{"formula": "interstitial oxygen in amorphous InGaZnO4 quenched at 270 K/ps", "case": "at a site where it rests at charge 0 as a peroxide ion, with O bonded to In at 2.16 Å, In at 2.19 Å, Zn at 2.37 Å, and O bonded to Zn at 1.96 Å, Zn at 2.06 Å", "xc": "DD-PBE0", "remark": "a learned potential made the glass; not checked against measurements, and a related check on crystals missed; one site in one model", "transition level (0/-2) below Ec [eV]": 1.30, "transition level (0/-2) above Ev [eV]": 2.20}